Computed values

AuAl (P6̄m2) was studied in LAK, where its D(E) averaged from about 0.2 eV below to about 0.2 eV above EF equals 0.284 states/eV per atom and its average electron speed at the Fermi level equals 11.53 10⁵ m/s.
Within ωB97X, B8P5Sb3 (Pm) is found to have a calculated min. direct gap of 5.532 eV.
LaRuRhP₂ (I4̄m2) was studied in HSE06, where its bulk modulus equals 134 GPa.
Within HSE06, ordered Mg₀.₅Hg₀.₅Se₀.₂₅S₀.₇₅ (Pm) is found to have a mass per unit volume of 5.165 g/cc, a mean nearest-neighbour (NN) spacing of 2.491 Å, a unit-cell edge length a of 5.859 Å, a b-axis lattice constant of 4.159 Å, a cell parameter along the c axis of 8.248 Å and a lattice parameter β (conventional cell) of 90.11 °.
TaWV₂S₈ (Pmm2) (+0.8% (010) biaxial strain) was studied in r2SCAN, where its D(E) averaged from about 0.4 eV below to about 0.4 eV above EF equals 0.277 states/eV per atom, its spin polarization near the Fermi level equals -28.66 % and its highest spin moment of any atom equals 1.273 μ_B.
Rb2YSbTe4 (P2/m) was studied in r2SCAN (remark: without LO-TO splitting), where its ω_max(Γ) equals 169 1/cm.
ScSbSe₃ (P2₁/m) (+1% strain applied along the [100] axis) was studied in DD-RSH-CAM, where its calculated band gap equals 1.20 eV.
Within r2SCAN, Sn4Si3C (P3m1) (+1.5% biaxial strain in the (0001) plane) is found to have a D(E) averaged from about 0.2 eV below to about 0.2 eV above EF of 0.084 states/eV per atom, a total energy per atom referenced to zero strain of 5.288 meV per atom and an average in-plane stress (σxx + σyy)/2 (tensile > 0) of 2.252 GPa.
Within r2SCAN, ordered Na₀.₅Li₀.₅InSe₂ (I4̄) (remark: without LO-TO splitting) is found to have an ω_max(Γ) of 284 1/cm.
Within r2SCAN, NiCo₂Al₃ (P4/mmm) is found to have an atomic volume of 11.4 Å3/atom.
Within r2SCAN+SOC, MoPtZn (P4mm) is found to have an atomic volume of 14.7 Å3/atom.
YScAl₄ (F4̄3m) was studied in PBEsol, where its formation energy from the elements equals -0.52 eV per atom.
Within r2SCAN, Mg₂NbAu₃ (P4/mmm) is found to have a unit-cell edge length a of 3.045 Å, a cell parameter along the c axis of 11.26 Å, a mass per unit volume of 11.66 g/cc, a mean nearest-neighbour (NN) spacing of 2.846 Å and an average distance between Au and its 12 nearest neighbours of 2.919 Å.
Within PET-OMat-S (machine-learned potential), Mn₅Si (Cmmm) is found to have a lowest optical-branch frequency at the BZ center (negative for an imaginary mode) of 153.9 1/cm.
Within PBEsol+D3(BJ), AgAlSe₂ (P4̄m2) (+1.2% (001) biaxial strain) is found to have a total energy per atom referenced to zero strain of 1.082 meV per atom and an average in-plane stress (σxx + σyy)/2 (tensile > 0) of 0.665 GPa.
Mg₂YZn₃ (P4/mmm) was studied in PBEsol, where its formation energy from the elements equals -0.18 eV per atom.
Within LDA, Pb₂Te₃ (R3̄m) is found to have a D(E) averaged from about 0.2 eV below to about 0.2 eV above EF of 0.774 states/eV per atom.
Within LDA, CaAgSeCl (R3̄m) (remark: without LO-TO splitting) is found to have an ω_max(Γ) of 255 1/cm.
CuSiO3 (Pmma) was studied in LDA (remark: not the ground state; doubtful: the run may have ended in a false, metastable or unconverged electronic or spin state), where its highest spin moment of any atom equals 0.001 μ_B.
ZrS (P4/nmm) was studied in r2SCAN, where its formation energy from the elements equals -1.69 eV per atom.
Within PET-OMat-S (machine-learned potential), Z-phase TaCrN is found to have a bulk modulus of 303 GPa.
Within r2SCAN, ordered Mg₀.₂Zn₀.₈O (I4̄) is found to have a lowest optical-branch frequency at the BZ center (negative for an imaginary mode) of 135.4 1/cm, an average high-frequency dielectric constant of 3.952 and a n∞ (orientational average) of 1.988.
Within r2SCAN, Ru₂CuAl₃ (P2/m) is found to have a D(E) averaged from about 0.4 eV below to about 0.4 eV above EF of 0.287 states/eV per atom and a highest Gamma-point phonon wavenumber of the calculated cell of 393.8 1/cm.
Within PBEsol, Li₂CdSiTe₄ (I4̄2m) is found to have an elastic stiffness constant C33 of 35.14 GPa, an elastic stiffness constant C44 of 9.50 GPa, a Poisson's ratio (Hill) of 0.343, a longitudinal sound velocity vl (polycrystalline) of 3.056 km s⁻¹, a vt (polycrystal) of 1.494 km s⁻¹ and a ΘD (elastic) of 161.5 K.